First-principles data

Crystal & Symmetry & Functional & Remark & Highest zone-center phonon [cm⁻¹] \\
\hline
Cu$_2$In$_3$ intermetallic & No. 12 & PET-MAD-S 1.6 (machine-learned potential) & without LO-TO splitting & 189 \\